AlCu (C2/m, monoclinic), Cl_{i} defect, with one Cu atom displaced from its lattice site, β = 125° by PBEsol + defect scattering theory (remark: not checked against measurements; less reliable, as a host atom has left its site) => Δρ_0,avg/c in the dilute limit 25.4 μΩ cm per at.%
WAl5 (P6322, hexagonal), V_{Al}–N_{i}, vacancy on the 2b Al site, in a hole beside the vacant site by PBEsol + defect scattering theory (remark: not checked against measurements; only the initial slope, as a whole at.% may add far less; probably only metastable against splitting into two defects) => Δρ_0,avg/c in the dilute limit 41.6 μΩ cm per at.%